Calculated properties

Task: estimate the r2SCANh result for CsNaGeF₆ in P6₃mc, hexagonal.
Answer: volume 17.6 Å³/atom

Q: What does r2SCAN+rVV10 give for LiTl₂VO₄ in Cmc2₁, orthorhombic?
A: The computed least direct gap is 3.63 eV.